Crystal, Case, Method, Remark, Result
RuAl(110) on YOF(0001) (rhombohedral oxyfluoride structure), -, r2SCAN+rVV10 with HSE06 band edges, -, electron barrier 3.07 eV
cubic ZrRh₃ (111)/hexagonal MoS₂ (0001), -, r2SCAN+rVV10 with HSE06 band edges, this method failed a lab check: a barrier's change between two metals on one substrate, electron barrier 0.51 eV; hole barrier 0.93 eV
Al in place of Si at the interface of NiSi2(110) on Si(110), 1.59×10¹⁴ per cm², HSE06, an idealized interface; the same calculation in r2SCAN failed its lab check, electron barrier 0.42 eV; hole barrier 0.73 eV
1L WSe₂ contacted by Co (101̄0), -, r2SCAN+rVV10 with HSE06 band edges, "this method failed a lab check: a barrier's change between two contacts, against spectra", electron barrier 0.714 eV; hole barrier 1.036 eV
Rh₂Si in contact with ZnSe (001), -, r2SCAN with HSE06 band edges, this method failed a lab check: a barrier's change between two contacts on one III–V crystal; this method failed a lab check: a barrier's change between two nitrides or other such compounds on Si or Ge, electron barrier 1.00 eV; hole barrier 1.29 eV
Cu(111) on Al2SiO5(001) (andalusite structure), -, r2SCAN+rVV10 with HSE06 band edges, -, electron barrier 3.68 eV
HfB₂ in contact with 6H-SiC (0001̄), -, r2SCAN with HSE06 band edges, this method failed its lab check, electron barrier -0.09 eV; hole barrier 2.99 eV
Na on AlGaSb2(001), -, r2SCAN with HSE06 band edges, this method failed a lab check: a barrier's change between two contacts on one III–V crystal; this method failed a lab check: a barrier's change between two nitrides or other such compounds on Si or Ge, electron barrier 0.72 eV; hole barrier 0.13 eV